According to r2SCAN+rVV10, RbSrHgCl5 (No. 15) has a mean Bader basin volume (Rb) of 29.3 Å³, a mean Bader basin volume (Sr) of 18.9 Å³, a mean Bader basin volume (Hg) of 25.4 Å³ and a mean Bader basin volume (Cl) of 36.6 Å³. At the r²SCAN level, Yb2Zn17 (R-3m) shows a mean Bader basin volume (Yb) of 16.6 Å³ and a mean Bader basin volume (Zn) of 15.4 Å³.